Simulation summary

Q: What does ωB97M-V//ωB97X-D3(BJ) give for the gas-phase ligand exchange VOCl3 + SiH2I2 → VOCl2I + SiH2ClI?
A: The Eckart tunneling coefficient of the highest-lying transition state at 100 °C is 1, the Eckart tunneling coefficient of the highest-lying transition state at 200 °C is 1, the Eckart tunneling coefficient of the highest-lying transition state at 300 °C is 1 and the Eckart tunneling coefficient of the highest-lying transition state at 400 °C is 1.

Task: estimate the HSE06 result for Y_Hf–N_O in monoclinic HfO2 (charge -1, spin 1/2, on the O site with 4 Hf at a mean 2.20 Å, about C1 symmetry, nucleus: O with 2 Hf at 2.00 to 2.08 Å and 1 Y at 2.16 Å, 2.67 Å from the atom with the most spin) (remark: this charge is never the stable one).
Answer: smallest-magnitude principal value of the ¹⁷O hyperfine tensor -2.80 MHz, ¹⁷O principal hyperfine coupling constant (middle by magnitude) -2.93 MHz, principal component of A(¹⁷O) with the largest absolute value -16.0 MHz and core contribution to the ¹⁷O Fermi contact term 3.33 MHz

Q: What does r²SCAN+rVV10 give for polar Pca2₁ HfO2 containing La on 6.25% of cation sites together with compensating O-site vacancies on 1.56% of O sites (biaxially strained (-1%) (111) film, single Hf30La2O63 SQS, coherent polarization reversal through the tetragonal structure) (remark: the tetragonal structure is distorted)?
A: The volume per cation site at the transition state is 33.95 Å3 and the theoretical electronic band gap (at the transition state) is 4.21 eV.

Q: What does r2SCAN give for the recoil ejection of H from the surface of Si0.5Ge0.5(100)-(2×1), with one H on each dimer atom (kick along the outward normal to the H atom, which has 1 H-Si bond to the surface and lies 0.08 Å below the highest atom, 1.22 nm² cell at 0 K)?
A: The H–Si bond length to the surface before the recoil is 1.49 Å and the Bader charge on the kicked H atom before the kick is -0.61 e.

Task: estimate the HSE06 ΔSCF on r²SCAN geometries result for a Ga atom (neighbours O at 1.88, 1.92, 1.93 and 1.94 Å; H at 1.69 Å; nearest metal Ga at 2.80 Å; 1.69 Å from the defect) at an O vacancy holding one H (charge +1; as H on metal; the missing O was bonded to 4 Ga; nearest metals Ga at 1.9 Å, Ga at 2.1 Å, Ga at 2.5 Å, Ga at 2.7 Å and Ga at 3.0 Å) in amorphous indium gallium oxide with an atomic In:Ga ratio of 1:5 (remark: not checked against measurements; a learned potential made the glass; the structure isn't a minimum in HSE06; includes a lasting rearrangement of the glass; without the cell's charged background, about 0.2 eV higher per unit of positive charge).
Answer: XPS chemical shift ΔE_b of the Ga 2p level relative to its mean in the defect-free film -0.11 eV

Q: What does r²SCAN ΔSCF on r²SCAN+rVV10 geometries give for a C atom (in C7H6O; bonded to 3 C) of reacted benzaldehyde (turned into C8H9O (with CH3 from the slab, on Si)) on amorphous SiO2 terminated with 2.1 OSiMe3 and 2.1 OH per nm² (at a coverage of 0.69/nm²) (remark: not checked against measurements; one small patch, and a learned potential made the glass; the surface is metastable, as it has a lower form; other products may be lower)?
A: The core-level C 1s binding-energy shift (relative to C bonded to 3 C in gaseous benzaldehyde) is -1.40 eV, the initial-state part of the C 1s shift (relative to C bonded to 3 C in gaseous benzaldehyde) is -0.55 eV and the final-state (screening) part of the C 1s shift (relative to C bonded to 3 C in gaseous benzaldehyde) is -0.85 eV.

Task: estimate the HSE06 result for polar orthorhombic (Pca21) Hf0.5Zr0.5O2 with Ho on 12.5% of the cation sites and compensating vacancies on 3.12% of the O sites (stress-free, one quasi-random Hf14Zr14Ho4O62 cell, single domain, axis 1 the long one and 3 along the polarization as counted from fluorite) (remark: not checked against measurements).
Answer: elastic stiffness constant C11 315 GPa, elastic stiffness constant C22 386 GPa, elastic stiffness constant C33 389 GPa, elastic stiffness constant C23 130 GPa, elastic stiffness constant C13 101 GPa and elastic stiffness constant C12 133 GPa

Q: What does r²SCAN+rVV10 give for one Cd atom on free-standing monolayer InSe with one Se vacancy in the upper face (remark: not checked against measurements)?
A: The top-to-bottom penetration barrier (E_b) from the as-landed adsorbed state is 1.24 eV and the penetration barrier from below, relative to the landing site is 1.08 eV.

Task: estimate the harmonic transition-state theory on rev-vdW-DF2 result for SiH3Cl* → SiH2Cl* + H* on I-precovered, Si-terminated tetragonal MoSi2(112) (5.6 I/nm²) (1.24 nm² surface supercell) (remark: this method missed its lab check on clean surfaces' barriers; the surface itself rearranges; the layer rearranges into a higher form than its reference, and a lower one may exist; an adsorbed state may be short-lived; the search may have missed a lower arrangement of the layer).
Answer: log10 of the reverse rate constant in s⁻¹ at 300 °C, per site at unit coverages 3.4

Task: estimate the PBE0-D3(BJ)//ωB97X-D3(BJ) result for the reaction PtCl2(CO)2(g) + SiHCl3(g) → Pt(SiCl3)Cl(CO)2(g) + HCl(g) (remark: not checked against measurements).
Answer: ΔH_rxn at 298 K -34.1 kJ mol⁻¹

Task: estimate the PBE0-D3(BJ) on r²SCAN+rVV10 geometries result for the reaction Si-O + NH3 → Si-NH2 + H-O of one molecule with one Si-O bond in non-crystalline Zn2SiO4 (for cleavage of an individual 1.63 Å Si–O bond chosen for a low-lying transition state, target Si bearing 4 O, departing O shared by 1 Si and 2 Zn at 112° and 141° to that bond) (remark: not checked against measurements; a learned potential made the glass; other bonds change too; the search is unsure in glasses with a metal; includes a lasting rearrangement of the glass).
Answer: ΔE(free molecule + empty glass → pre-reaction complex) -1.00 eV

Q: What does DD-PBE0 on HSE06 geometries give for Al on B's site next to B on N's site in h-BN [P63/mmc] (at the measured lattice, charge +1, spin 1/2, about Cs symmetry, nucleus: N with 3 B at 1.45 Å, 3.15 Å from the atom with the most spin, mean of 2 alike)?
A: The a_iso(¹⁴N) is 2.81 MHz, the dipolar hyperfine coupling T of ¹⁴N (A∥ = A_iso + 2T) is 1.17 MHz, the ¹⁴N nuclear quadrupole coupling constant is 0.05 MHz and the Voronoi atomic spin population ρ is 0.021 electrons.

Q: What does harmonic transition-state theory on RPBE//rev-vdW-DF2 give for the reaction Ru(C6H6)(chd)* → Ru(cyclo[CH2CHCHCHCHCH])(C6H6)* + H* on Al-terminated RuAl(100) precovered with 4.3 C2H5 per nm² (1.61 nm² cell, chd: 1,3-cyclohexadiene) (remark: may be too fast, as any rise to the separated fragments isn't counted)?
A: The log10 of the unblocked reaction probability per gas-surface encounter at 300 °C (no blocking by the layer) is -27.5.

Task: estimate the r2SCAN result for an In atom (bonded to 6 O; 2.77 Å from the defect) at interstitial H (charge -1; as a hydroxyl; nearest metals In at 2.6 Å, Ga at 2.7 Å, In at 2.8 Å, Ga at 2.8 Å and In at 2.8 Å) in amorphous In-Ga-Zn oxide (In:Ga:Zn = 2:2:1) (remark: not checked against measurements; a learned potential made the glass; metals trap two of the electrons, and in HSE06 such forms are almost never as stable as charge +1; includes a lasting rearrangement of the glass; without the cell's charged background, about 0.2 eV higher per unit of positive charge; with the core hole its sign may differ).
Answer: In 1s binding energy shift without final-state effects, relative to the In average in the defect-free film -0.35 eV and initial-state In 1s core-level binding energy shift relative to the same atom in the defect-free structure -0.11 eV

Task: estimate the HSE06 result for Vac_In–N_O in InGaZnO4 [P2/m] (Ga and Zn ordered in rows, charge +1, spin 1/2, on the In site with 6 O at a mean 2.19 Å and the O site with 1 Ga and 3 In at a mean 2.15 Å, about C1 symmetry, nucleus: O with 1 N at 1.38 Å, 1 Ga at 2.11 Å and 2 In at 2.42 to 2.44 Å, 1.38 Å from the atom with the most spin).
Answer: p-orbital spin population in the atom's PAW sphere 0.072 electrons

Q: What does RPBE on r²SCAN geometries give for Mo_Si in NbSi2 [P6_222] (Δμ_i ≤ 0 and vacancy E_f ≥ 0 as the only bounds on the rich limits, no limits from other compounds) (remark: not checked against measurements)?
A: The Mo impurity formation energy in the Nb-rich limit, referenced to bulk Mo is 1.55 eV and the Mo impurity formation energy in the Si-rich limit, referenced to bulk Mo is 2.34 eV.